Simulation summary

| Formula | Space group | System | Method | Result | measured |
|---|---|---|---|---|---|
| Zn2B2O5 | Imm2, #44 | - | r2SCAN | crystal density 4.17 g/cc; E_hull (compound itself excluded from the hull) 92 meV atom⁻¹; cohesive energy 5.40 eV/atom | - |
| Ba4MnO5 | Pmmn, #59 | - | r2SCAN | crystal density 5.93 g/cc; E_hull (compound itself excluded from the hull) 31 meV atom⁻¹; cohesive energy 5.16 eV/atom | - |
| CeOF2 | Pna21, #33 | - | r2SCAN | crystal density 6.16 g/cc; E_hull (compound itself excluded from the hull) 51 meV atom⁻¹; cohesive energy 5.98 eV/atom | - |
| KPrTe2 | R-3m, #166 | - | PBE | crystal density 4.67 g/cc; E_hull (compound itself excluded from the hull) -112 meV atom⁻¹ | - |
| YSc2H6 | I4/mmm | - | r2SCAN | crystal density 3.45 g/cc; E_hull (compound itself excluded from the hull) 17 meV atom⁻¹; cohesive energy 3.66 eV/atom; density of states at the Fermi level 0.23 per eV per atom | - |
| GdMg3Rh5B | P2/m | - | r2SCAN | crystal density 8.34 g/cc; E_hull (compound itself excluded from the hull) 71 meV atom⁻¹; cohesive energy 4.80 eV/atom; density of states at the Fermi level 0.39 per eV per atom | - |
| CsCo2Se2 | I4/mmm | - | PBEsol | crystal density 6.50 g/cc; density of states at the Fermi level 0.82 per eV per atom | - |
| KTiSe2 | R-3m, #166 | - | PBE | crystal density 4.17 g/cc; cohesive energy 4.04 eV/atom; density of states at the Fermi level 0.33 per eV per atom | - |
| Ca4Y2Mg3Al9 | R-3m, #166 | spin polarisation off | r2SCAN | crystal density 2.73 g/cc; cohesive energy 3.34 eV/atom; density of states at the Fermi level 0.45 per eV per atom | - |
| Sr3Yb2F10 | I4/mmm | - | r2SCAN | crystal density 5.76 g/cc; E_hull (compound itself excluded from the hull) 7 meV atom⁻¹; cohesive energy 5.36 eV/atom | - |
| ordered Rb0.5K0.5Br | R-3m, #166 | - | r²SCAN+rVV10 | crystal density 3.15 g/cc; E_hull (compound itself excluded from the hull) 4 meV atom⁻¹; cohesive energy 3.16 eV/atom | - |
| KTl2PdCl5 | P4/mmm, #123 | - | r²SCAN+rVV10 | crystal density 4.73 g/cc; E_hull (compound itself excluded from the hull) 47 meV atom⁻¹; cohesive energy 3.12 eV/atom | - |
| Ba2NdTaO6 | C2/m, #12 | - | r2SCAN | crystal density 7.28 g/cc; E_hull (compound itself excluded from the hull) -47 meV atom⁻¹ | - |
| Cs2AgBiI6 | Fm-3m | - | r2SCAN | crystal density 4.98 g/cc; E_hull (compound itself excluded from the hull) 19 meV atom⁻¹; cohesive energy 2.42 eV/atom | - |
| Li4Pd3O8 | P4332, #212 | spin polarisation off | r2SCAN | crystal density 5.36 g/cc; cohesive energy 3.95 eV/atom | - |
| LiAsF4 | C2, #5 | - | r2SCAN | crystal density 2.80 g/cc; E_hull (compound itself excluded from the hull) 60 meV atom⁻¹; cohesive energy 3.84 eV/atom | - |
| ThOF2 | P63/mmc, #194 | - | r2SCAN | crystal density 9.14 g/cc; E_hull (compound itself excluded from the hull) -3 meV atom⁻¹; cohesive energy 6.98 eV/atom | ThOF2 (phase not stated): density 9.1 g/cm³ |
| VCoB2 | Pnma, #62 | - | r2SCAN | crystal density 6.37 g/cc; E_hull (compound itself excluded from the hull) 148 meV atom⁻¹; cohesive energy 5.90 eV/atom; density of states at the Fermi level 0.49 per eV per atom | - |
| beta-LiGaO2 | - | - | r2SCAN | crystal density 4.21 g/cc; E_hull (compound itself excluded from the hull) -87 meV atom⁻¹; cohesive energy 4.74 eV/atom | density 4.19 g/cm³ (orthorhombic, class 2mm) |
| LiLuTe2 | P-3m1, #164 | - | r²SCAN+rVV10 | crystal density 6.68 g/cc; E_hull (compound itself excluded from the hull) -47 meV atom⁻¹; cohesive energy 4.26 eV/atom | - |
| K2Al2O3F2 | C2/m, #12 | - | r2SCAN | crystal density 2.60 g/cc; E_hull (compound itself excluded from the hull) 23 meV atom⁻¹; cohesive energy 5.25 eV/atom | - |
| Mn2Fe2Se5 | C2, #5 | - | r2SCAN | crystal density 4.64 g/cc; E_hull (compound itself excluded from the hull) 46 meV atom⁻¹; cohesive energy 3.75 eV/atom | - |
| TlBiFeO3Br | P4/nmm, #129 | - | r²SCAN+U+rVV10 | crystal density 7.92 g/cc; E_hull (compound itself excluded from the hull) 110 meV atom⁻¹ | - |
| CsTi2F7 | P4/mmm, #123 | - | r²SCAN+U | crystal density 3.58 g/cc; E_hull (compound itself excluded from the hull) 12 meV atom⁻¹ | - |